Computed values

[r2SCAN meta-GGA] Cr impurity at the coincidence interface of (111)-oriented Cu and (0001)-oriented Ru, 0.72 nm² of interface per solute atom, supercell with 13:12 surface cells, rotation angle 16.1°, in-plane strains in Ru of -2.7% and -2.7% (remark: not checked against measurements; an idealized interface, with no sites tried inside the Ru; the conductor would break within itself first): surface segregation energy E_seg^surf relative to substitution in bulk Cu, solute on the Cu fracture surface (negative if bound) = -0.10 eV